First-principles data

## cubic O20 Sb12 Si1(301) (I23, #197)
r2SCAN meta-GGA results
surface energy σ: 0.35 J m-2

## hexagonal ordered Hf0.4Zr0.6B2 (P6/mmm, #191), spin-orbit: if heavy
the Boltzmann equation for a metal (on r2SCAN's electron-phonon coupling, with PBEsol's spin-orbit correction) results
phonon contribution to the electrical resistivity at 300 K at the r2SCAN level, with any spin-orbit coupling (SOC) correction included: 5.44 μΩ-cm
ρel-ph (T = 300 K, lowest-resistivity direction): 5.09 μΩ-cm
resistivity anisotropy ρ_max/ρ_min: 1.24
r2SCAN electron mean free path at 300 K, including any spin-orbit correction: 44.9 nm
Drude momentum relaxation time of electrons at 300 K in r2SCAN, with any spin-orbit coupling correction included: 44.1 fs
electrical resistivity of a square nanowire 8 nm wide at 300 K (r2SCAN, with any SOC correction): 26.8 μΩ-cm

## tetragonal Al1 Li5 Mg2 P4 (I-42m, #121)
r2SCAN meta-GGA results
bulk modulus: 55 GPa

## Ag2HgSiTe2Se2 (C2)
r2SCAN+rVV10 results
bulk modulus: 35 GPa